Sn2S3Se (Pm), sheet, 1 layer | HSE06 hybrid DFT | computed minimum direct band gap: 1.896 eV
monoclinic indium monoselenide (No. 12) | PBE+D3(BJ) | computed electronic band gap: 0.54 eV; vs experiment: InSe (ε and β): band gap 1.25 eV (298 K, direct, approximate)